Hf2NbV5S12 (P1)
functional: hybrid DFT (HSE06)
average distance between V and its 9 nearest neighbours: 2.597 angstrom